[HSE06] c-indium oxide, indium-site gallium next to an oxygen self-interstitial, charge +1, spin 1/2, on the In site with 6 O at a mean 2.19 Å, about C1 symmetry, nucleus: In with 6 O at 2.09 to 2.23 Å, 3.17 Å from the atom with the most spin (remark: the isotropic part lacks core polarization): indium-115 isotropic HFC constant = -21.0 MHz, anisotropic ¹¹⁵In hyperfine interaction constant b (A∥ = a + 2b) = 0.83 MHz